Calculated properties

Task: estimate the r²SCAN result for Cu2SiTe3 (Cc).
Answer: formation enthalpy -0.1 eV per atom

Task: estimate the r²SCAN result for CuHg2GaTe4 (I-42m).
Answer: formation enthalpy -0.3 eV per atom